Computed values

Calculations on a surface Ir atom (bonded to 9 Ir, and to N of the adsorbate; 0.2 Å above the adsorbate-free surface's top heavy atom; one of 2 alike) beside intact adsorbed Ti(NMe2)4 on pristine iridium (111) substrate (adsorbed at an areal density of 0.98/nm²) with r2SCAN on r2SCAN+rVV10 geometries yield a ground-state Bader charge of Ir of 0.01 e and a Bader charge of Ir with the core hole (hole charge included) of -0.13 e.